{"compound": "Zn2HfO4", "space_group": "Fd-3m, cubic", "method": "DFT (PBEsol)", "average electron effective mass [mₑ]": 0.33}